Q: What does PBEsol ΔSCF on r2SCAN+rVV10 geometries give for an F atom (bonded to Si of the surface) of reacted XeF2 (split into CH3FXe (with CH3 from the slab, with no bond to the surface) and F (on Si)) on (101) face of alpha-cristobalite (SiO2) bearing 4.9 silicon-bonded CH3 groups per square nanometer (adsorbed at an areal density of 0.61/nm²) (remark: not checked against measurements; other products may be lower)?
A: The F 1s CLS vs. Xe-bonded F in gas-phase XeF2 is 0.12 eV.

Q: What does ωB97M-V//ωB97X-D3(BJ) give for the gas-phase dissociation Hf(NH2)2(NMe2)2 → Hf(NH2)(NMe2)2 + NH2 (remark: not checked against measurements)?
A: The 0 K bond dissociation energy is 4.65 eV.